Calculated properties

We ran r2SCAN+rVV10 on RbGaGe$_4$Se$_{10}$ [P$\bar{1}$, triclinic] and found that its cell volume per atom is 31 Å³/atom. When LiCrHfS$_4$ [Imma, orthorhombic] is calculated with HSE06, the theoretical minimum direct energy gap is 2.16 eV and the theoretical band gap with SOC is 2.11 eV. We ran r2SCAN on ZnZr$_8$N$_4$ [I4/m, tetragonal] and found that its volumetric mass density is 6.71 g/cm3, its energy relative to competing phases is 75 meV per atom, its atomization energy per atom is 6.34 eV/atom and its N(E$_F$) is 0.59 per eV per atom. When the (010) surface plane of K$_2$Ir$_3$Ge$_2$As [Cmcm, orthorhombic] is calculated with r2SCAN, the E$_{surf}$ is 0.3 J/m².